Calculated properties

r2SCAN run on RbScSiO4 in P6_3, #173 finished: calculated band gap = 4.89 eV
PBE run on MnCrO4 in Cmcm, #63 finished: calculated band gap = 0.00 eV
DD-r²SCANH run on Be(BF4)F in P31c finished: calculated band gap = 16.32 eV
HSE06 run on Na4SiO4 in Cmcm finished: calculated band gap = 4.80 eV
PBE run on Cs5GdO4 in Cm, #8 finished: calculated band gap = 1.50 eV
HSE06 run on K2AgVSe4 in Fddd, #70 finished: calculated band gap = 1.92 eV
HSE06 run on Cs2PdI5 in P4/mmm, #123 finished: calculated band gap = 0.15 eV
PBE run on ScNi2Si2 in I4/mmm, #139 finished: calculated band gap = 0.00 eV
r2SCAN run on TiAuIn in Cmcm, #63 finished: calculated band gap = 0.00 eV
HSE06 run on TlSbTe2 in R-3m, #166 finished: calculated band gap = 0.34 eV
r2SCAN run on Ca2Zn2TiN4 in C2/m, #12 finished: calculated band gap = 0.92 eV
HSE06 run on BeSnF4 in P21/m finished: calculated band gap = 5.64 eV
HSE06 run on La4BiO4Cl in Cmmm, #65 finished: calculated band gap = 2.38 eV
HSE06 run on RbBeSb in P63/mmc finished: calculated band gap = 1.24 eV
HSE06 run on HfNbI6 in P-62m, #189 finished: calculated band gap = 0.00 eV
HSE06 run on ordered Mg0.5Zn0.5S in Pna2_1, #33 finished: calculated band gap = 4.08 eV